Simulation summary

formula	case	theory	remark	result
gas-phase reaction SiMe3(O2CH) → SiMe3 + O2CH	-	ωB97M-V//PBE0-D3(BJ)	not checked against measurements	bond dissociation enthalpy (BDE) at 298 K 532.2 kJ mol⁻¹; ΔrG (298 K, 1 bar) 480 kJ mol⁻¹; ΔrG (500 K, 1 bar) 444 kJ mol⁻¹; ΔrG (700 K, 1 bar) 407 kJ mol⁻¹
gas-phase reaction TeCl(OSiMe3) → TeCl + OSiMe3	-	CCSD(T)//PBE0-D3(BJ)	not checked against measurements; spin-orbit coupling is treated only roughly	bond dissociation enthalpy (BDE) at 298 K 283.3 kJ mol⁻¹
gas-phase reaction TeCl(SH) → TeCl + SH	-	PBE0-D3(BJ)	not checked against measurements; spin-orbit coupling is treated only roughly	bond dissociation enthalpy (BDE) at 298 K 225.3 kJ mol⁻¹; entropy of reaction at 298 K and 1 bar 127 J/(mol K)
gas-phase reaction AsH2I → AsH2 + I	-	ωB97M(2)//PBE0-D3(BJ)	-	bond dissociation enthalpy (BDE) at 298 K 201.6 kJ mol⁻¹
gas-phase reaction ZrMe(OMe)3 → Zr(OMe)3 + Me	-	PBE0-D3(BJ)	not checked against measurements	bond dissociation enthalpy (BDE) at 298 K 289.9 kJ mol⁻¹; entropy of reaction at 298 K and 1 bar 165 J/(mol K)
gas-phase reaction SnCl3(acac) → SnCl3 + acac	acac: acetylacetonato	ωB97M-V//PBE0-D3(BJ)	not checked against measurements	bond dissociation enthalpy (BDE) at 298 K 301.6 kJ mol⁻¹; ΔrG (298 K, 1 bar) 242 kJ mol⁻¹; ΔrG (500 K, 1 bar) 199 kJ mol⁻¹; ΔrG (700 K, 1 bar) 158 kJ mol⁻¹
gas-phase reaction BMe2(hfac) → BMe2 + hfac	hfac: hexafluoroacetylacetonato	ωB97M-V//PBE0-D3(BJ)	not checked against measurements	bond dissociation enthalpy (BDE) at 298 K 554.0 kJ mol⁻¹; ΔrG (298 K, 1 bar) 485 kJ mol⁻¹; ΔrG (500 K, 1 bar) 439 kJ mol⁻¹; ΔrG (700 K, 1 bar) 392 kJ mol⁻¹
gas-phase reaction Si2H6 → SiH2(SiH3) + H	-	ωB97M(2)//PBE0-D3(BJ)	-	bond dissociation enthalpy (BDE) at 298 K 374.3 kJ mol⁻¹
gas-phase reaction ZrF2(OH)2 → ZrF(OH)2 + F	-	r²SCAN-D4//PBE0-D3(BJ)	not checked against measurements	bond dissociation enthalpy (BDE) at 298 K 646.7 kJ mol⁻¹
gas-phase reaction AsH2(NH2) → AsH2 + NH2	-	ωB97M-V//PBE0-D3(BJ) in PySCF	not checked against measurements	bond dissociation enthalpy (BDE) at 298 K 273.5 kJ mol⁻¹
gas-phase reaction TiCl3(OSiH3) → TiCl2(OSiH3) + Cl	-	CCSD(T)//PBE0-D3(BJ)	-	bond dissociation enthalpy (BDE) at 298 K 385.0 kJ mol⁻¹
gas-phase reaction In(OEt) → In + OEt	-	ωB97M-V//PBE0-D3(BJ)	not checked against measurements; spin-orbit coupling is treated only roughly	bond dissociation enthalpy (BDE) at 298 K 325.9 kJ mol⁻¹; ΔrG (298 K, 1 bar) 289 kJ mol⁻¹; ΔrG (500 K, 1 bar) 262 kJ mol⁻¹; ΔrG (700 K, 1 bar) 235 kJ mol⁻¹
gas-phase reaction NbF4(OEt) → NbF4 + OEt	-	r²SCAN-D4//PBE0-D3(BJ)	not checked against measurements	bond dissociation enthalpy (BDE) at 298 K 381.0 kJ mol⁻¹
gas-phase reaction Ru(CO)4(PH3) → Ru(CO)4 + PH3	-	PBE0-D3(BJ)	this method missed its lab check	bond dissociation enthalpy (BDE) at 298 K 131.3 kJ mol⁻¹; entropy of reaction at 298 K and 1 bar 146 J/(mol K)
gas-phase reaction TiBr → Ti + Br	-	PBE0-D3(BJ)	a ground state's spin is unsure	bond dissociation enthalpy (BDE) at 298 K 396.9 kJ mol⁻¹; entropy of reaction at 298 K and 1 bar 93 J/(mol K)
gas-phase reaction In(iPrCp) → In + iPrCp	-	ωB97M-V//PBE0-D3(BJ)	not checked against measurements; spin-orbit coupling is treated only roughly	bond dissociation enthalpy (BDE) at 298 K 297.4 kJ mol⁻¹; ΔrG (298 K, 1 bar) 257 kJ mol⁻¹; ΔrG (500 K, 1 bar) 229 kJ mol⁻¹; ΔrG (700 K, 1 bar) 200 kJ mol⁻¹